First-principles data

PBE0-D3(BJ)//ωB97X-D3(BJ) gives gaseous Rh(OH)Cl2 (remark: a ground state's spin is unsure) a triplet energy relative to the singlet state of 0.0 kJ/mol.
ωB97M-V//ωB97X-D3(BJ) predicts that gaseous Mo(CH3CH(CH3)O)(N(CH3)2)3 has a triplet energy relative to the singlet state of 36.6 kJ/mol.
ωB97M-V//ωB97X-D3(BJ) gives gaseous RuCl3I (remark: a ground state's spin is unsure) a triplet energy relative to the singlet state of 22.6 kJ/mol and an energy of the quintet relative to the singlet of 29.8 kJ/mol.